With DD-RSH-CAM, we obtain for Mo replacing Zn in inverse spinel Zn2SnO4 (space group P4122, #91) (4a site, CN = 6 (O), d_avg = 2.13 Å) a r_min(Mo–O), charge state q = +1 of 2.09 Å and a Δr(Mo) from the lattice site, q = +1 of 0.08 Å.